First-principles data

At the DFT (r2SCAN) level, the Σ73 (981)[-111] symmetric tilt grain boundary in fcc Al (remark: not checked against measurements; a lower structure may exist; the work of separation may be too high; may not be converged; may depend on the cell's size) shows a work of separation of the interface of 1.81 J/m^2.
At the ωB97M-V/SMD//B3LYP-D4 level, the first intermediate in the aqueous cleavage of the Si-O bond of SiH(OH)2-OSiH3 (a cluster model of hydrogen silsesquioxane) by water (helped by H3PO4) (3 further explicit waters, etchant at 1 mol/L, associative path; at this point: adduct) shows a WBI of the Si–O bond to the leaving group of 0.60, a partial charge on the central Si from IAO population analysis of 1.64 e and a net atomic charge of the leaving O from IAO population analysis of -1.04 e.
At the B2GP-PLYP-D3(BJ)//ωB97X-D3(BJ) level, the gas-phase dissociative ionization e⁻ + SiHEt3 → SiEt3⁺ + H + 2 e⁻ (remark: not checked against measurements) shows a thermodynamic threshold (T = 0 K) of 9.86 eV.
According to r2SCAN+rVV10, a slab model of the tetragonal ZrO2 (112) surface (P42/nmc, free-standing, 6 cation layers) (symmetry-restricted bare slab, Miller indices for a 3.6 × 3.6 × 5.2 Å cell) (remark: not checked against measurements; keeps its phase only while its symmetry is held) has a ⟨M–O⟩ bond length of 3-coordinated surface O atoms of 2.18 Å and an average Bader charge of 3-fold coordinated surface O of -1.31 e.
At the r2SCAN+rVV10//rev-vdW-DF2 level, CCHCHCCCO(a) → CCHCHCC(a) + CO(a) on the molybdenum (111) surface (remark: the same calculation in rev-vdW-DF2 missed its lab check; the barrier may be too low, as DFT didn't follow the whole path) shows an energy barrier for the surface reaction from the adsorbed initial state of 0.70 eV.
At the rev-vdW-DF2//r2SCAN+rVV10 level, the etch reaction MgCl2(s) + 2 PEt3(g) → MgCl2(PEt3)2(g) of bulk MgCl2 crystal (R-3m) (remark: only r2SCAN+rVV10 has a lab check's verdict) shows an overall reaction energy per atom removed of 0.28 eV.
According to DFT (r2SCAN), fcc Cu Σ3(111)[1-10] symmetrical tilt grain boundary with H solute (areal solute density 1/0.66 nm⁻²) (remark: not checked against measurements) has a solute energy at the most stable free-surface site on either side of the fracture, relative to interstitial solution in bulk Cu (negative = segregates) of -0.76 eV.
According to DFT (r2SCAN), AlRu (Pm-3m, no. 221) (shear plane (112), shear direction [-1-11], remaining stresses zero) (remark: past the first instability in r2SCAN) has a shear stress (true) at 24.5% applied shear strain of 18.0 GPa, a shear stress (true) at 25.4% applied shear strain of 17.7 GPa, a shear stress (true) at 26.2% applied shear strain of 17.2 GPa and a shear stress (true) at 28% applied shear strain of 16.0 GPa.